Computed values

| compound | space group | theory | mean interband ε″ (800–2500 nm) |
|---|---|---|---|
| Ti3NiRh2GaAl2 | Amm2 | r²SCAN | 41 |
| CrMn2FeN | P4/mmm | r²SCAN | 25 |
| Sr2Cu4AuSb3 | P-4m2 | r²SCAN | 18 |
| PaCoAu | Cmcm | r²SCAN | 34 |
| SrLa2Ir9 | R-3m | r²SCAN | 52 |
| YbAgSi | P-62m | r²SCAN | 20 |
| Ti4InAlN2 | P-6m2 | r²SCAN | 28 |
| HfNiSi3 | Cmmm | r²SCAN | 37 |
| MgAuAl | P-62m | r²SCAN | 60 |
| Zr3Rh2PdZnAl2 | Amm2 | r²SCAN | 32 |
| LaRuIn5 | P4/mmm | r²SCAN | 29 |
| NbTeSe | P3m1 | r2SCAN+rVV10 | 19 |